Rh₃Pt₄Cu₂ (C2/m, #12) | DFT-r2SCAN | calculated SOC-corrected band gap 0.00 eV
Ca₃Ag₃Au₂ (P6̄2m, #189) | DFT-r2SCAN | calculated SOC-corrected band gap 0.00 eV
Cr₂MnIr₉ (P1̄, #2) | DFT-r2SCAN | calculated SOC-corrected band gap 0.00 eV
Hf₂Mn₃Al (R3̄m, #166) | DFT-r2SCAN | calculated SOC-corrected band gap 0.00 eV